Calculated properties

ZrNbF6 (Fm-3m) by r2SCAN (remark: doubtful: a missing or small moment may come from starting with too little spin, or none) -> calculated band gap E_g 0.00 eV
Al2La3 (Immm) by SG4 -> calculated band gap E_g 0.00 eV